Crystal & System & Functional & B-Br bond distance (bond that forms during the reaction) [Å] & Boron-bromine bond order from Mayer analysis for the bond that the reaction forms \\
\hline
reactant complex (RC) for the ligand-exchange reaction ScH2Br + BH3 → ScH3 + BH2Br in the gas phase & singlet & ωB97X-D3(BJ) & 4.26 & 0.00 \\